orthorhombic Ga2AlAs2Sb (Imm2, orthorhombic), +0.75% uniaxial strain parallel to [100] by PBEsol -> calculated smallest direct gap 0.389 eV
orthorhombic ordered Sn0.5Si0.5O2 (Cmmm, orthorhombic), (001) biaxial strain, ε_∥ = +1.5%, ε_⊥ = 0 by LDA -> calculated smallest direct gap 1.384 eV
ordered WS1.5Se0.5, two-dimensional crystal, uniaxially strained in-plane by +0.5%, normal to a shortest lattice vector by PBEsol -> calculated smallest direct gap 1.818 eV
FeSi-type OsSi (P213) by HSE06@PBE -> calculated smallest direct gap 1.123 eV; vs lab value: band gap 0.34 eV (cubic)
A-type lanthana by rSCAN -> calculated smallest direct gap 4.327 eV; vs lab value: La2O3 (C-form, Ia-3): optical gap 5.6 eV (film, onset of strong absorption, UV absorption edge)
orthorhombic InGaAl2Sb4 (Pmm2, orthorhombic) by r²SCAN -> calculated smallest direct gap 0.917 eV
rhombohedral ScGeSbTe4 (R3m, rhombohedral), ε_biax = +1% in the (0001) plane by r²SCAN+rVV10 (remark: doubtful: the gap is so narrow that the bands may be crossed or inverted) -> calculated smallest direct gap 0.226 eV
trigonal ordered InSe0.5S0.5 (P-3m1, trigonal), ε_biax = -1.5% in the (0001) plane by LAK -> calculated smallest direct gap 1.610 eV
tetragonal SnC3 (P-4m2, tetragonal), +1.6% uniaxial strain parallel to [001] by PBE0@PBE -> calculated smallest direct gap 2.160 eV
CdZnSn2O6 (R3), -1.5% biaxial strain in the (10-10) plane by PBE0@PBE -> calculated smallest direct gap 3.934 eV
spinel zinc indate by HSE06 -> calculated smallest direct gap 2.948 eV
NaAlTe2 (I4/mcm) by WC -> calculated smallest direct gap 1.248 eV